First-principles data

Ni7Ag (space group Fm-3m) by GGA-PBEsol → net magnetization 0.5 μ_B/atom
HgSb2SeSCl2 (space group Cm), +1% biaxial strain in the (100) plane by PET-OMat-S (machine-learned potential) (remark: doubtful: it relaxed to a cell whose proportions differ from the given one's by over 8%) → volume per atom 32 Å^3/atom
Co3PtCu (space group R3m), pressure: 7.5 GPa by GGA-PBEsol → volume per atom 11 Å^3/atom
ScZr4TiGe4 (space group P4/m) by optB86b-vdW → density of electronic states g(E) within roughly 0.2 eV on either side of the Fermi level 0.976 states/eV per atom
InHSe (space group P-1) by HSE06+D3(BJ) (remark: doubtful: it includes the strain energy of another functional's geometry) → formation energy from the elements -0.4 eV/atom
BeZn3TeS3 (space group R3m) by HSE → median photon energy of the optical transitions 6.906 eV
YGe3 (space group Cmcm), +2% biaxial strain in the (100) plane by HSE12s → theoretical energy band gap 0.0 eV
Pd3PtNi6 (space group Pm), Pm ordering, 54% unlike pairs by HSE → theoretical energy band gap 0.0 eV
AlGaIn6N6As2 (space group Cm) by GGA-PBEsol → volume per atom 17 Å^3/atom
AgBGe4N4 (space group P-43m) by rMGGAC → directionally averaged hole effective mass (harmonic mean) 1.012 m_e
Mo3SSe5 (space group Cm) by r²SCAN → directionally averaged hole effective mass (harmonic mean) 0.869 m_e
Ti4AlSnC2 (space group P-6m2) by r²SCAN → formation energy from the elements -0.8 eV/atom